First-principles data

With r2SCAN+rVV10, we obtain for ML GeSe (structure type: SnS) (subjected to +4% biaxial strain, after structural optimization of a polar input geometry) (remark: not checked against measurements) a lattice parameter (armchair) of 4.800 Å, a unit-cell length along the zig-zag direction of 3.923 Å, a geometric thickness (between the outermost planes of atomic centers) of 2.58 Å, an off-center displacement of the metal ions along the armchair axis of 0.696 Å, an in-plane polarization P_2D of 472 pC/m and an effective charge per metal atom averaged over the polar displacement of 4.0 e. With r2SCAN, we obtain for ML SnTe (structure type: SnS) (strained by -2% along armchair and clamped along zigzag, atoms relaxed from a polar structure) (remark: not checked against measurements) a lattice parameter (armchair) of 4.596 Å, a unit-cell length along the zig-zag direction of 4.505 Å, a geometric thickness (between the outermost planes of atomic centers) of 3.05 Å, an off-center displacement of the metal ions along the armchair axis of 0.219 Å, an in-plane polarization P_2D of 222 pC/m and an effective charge per metal atom averaged over the polar displacement of 6.5 e. With PBEsol, we obtain for ML SnSe (structure type: SnS) (strained by -2% along armchair and clamped along zigzag, atoms relaxed from a polar structure) (remark: not checked against measurements; it has no polar well) a lattice parameter (armchair) of 4.152 Å, a unit-cell length along the zig-zag direction of 4.237 Å, a geometric thickness (between the outermost planes of atomic centers) of 2.72 Å, an off-center displacement of the metal ions along the armchair axis of -0.001 Å, an armchair component of the 2D stress (tension taken as positive) of -1.12 N/m and an in-plane 2D stress along zigzag (negative if compressive) of -0.67 N/m. With LDA, we obtain for monolayer SnS in the SnS-type structure (subjected to -4% biaxial strain, after structural optimization of a polar input geometry) (remark: not checked against measurements; it has no polar well) a lattice parameter (armchair) of 3.867 Å, a unit-cell length along the zig-zag direction of 3.841 Å, a geometric thickness (between the outermost planes of atomic centers) of 3.19 Å, an off-center displacement of the metal ions along the armchair axis of -0.001 Å, an armchair component of the 2D stress (tension taken as positive) of -1.53 N/m and an in-plane 2D stress along zigzag (negative if compressive) of -1.73 N/m. With r2SCAN+rVV10, we obtain for an SnS-type monolayer of GeS (at -2% strain along the armchair axis with the other axis held, relaxed from a polar start) (remark: not checked against measurements) a lattice parameter (armchair) of 4.504 Å, a unit-cell length along the zig-zag direction of 3.535 Å, a geometric thickness (between the outermost planes of atomic centers) of 2.61 Å, an off-center displacement of the metal ions along the armchair axis of 0.643 Å, an in-plane polarization P_2D of 540 pC/m and an effective charge per metal atom averaged over the polar displacement of 4.2 e.